Si(100)-(2×1):Cl with one Cl per dimer atom versus amorphous SiO2 with 4.1 OH nm⁻², initial uptake of SiHCl3 with no inhibitor, precursor at 10 Pa / transition-state theory on HSE06-D3(BJ)//r2SCAN+rVV10 (no better than guessing on published processes) (remark: r2SCAN+rVV10 missed its lab check on sticking probabilities; first steps on ideal surfaces, not a film's selectivity; one patch of a glass that a learned potential made; the limits are for a further step that takes 1 s or no time; the slab has a lower form; this approach missed its lab check on selectivity; uptake on Cl-terminated Si may be too high) / log10(uptake rate on Cl-terminated Si / uptake rate on SiO2) at 400 °C (lower bound): -23.1 / log10(uptake rate on Cl-terminated Si / uptake rate on SiO2) at 500 °C (lower bound): -21.6 / log10(uptake rate on Cl-terminated Si / uptake rate on SiO2) at 600 °C (lower bound): -20.5 / upper limit at 400 °C of log10(uptake rate on Cl-terminated Si / uptake rate on SiO2): -9.6 / upper limit at 500 °C of log10(uptake rate on Cl-terminated Si / uptake rate on SiO2): -8.1 / upper limit at 600 °C of log10(uptake rate on Cl-terminated Si / uptake rate on SiO2): -7.0